Calculated properties

| Formula | Symmetry | Method | Net magnetic moment [μB per atom] |
|---|---|---|---|
| monoclinic Fe₃Ni₆Si₃O₁₆ | Cm, no. 8 | r²SCAN | 0.00 |
| monoclinic Sb₂Se₂S | P2₁/m, no. 11 | r²SCAN | 0.00 |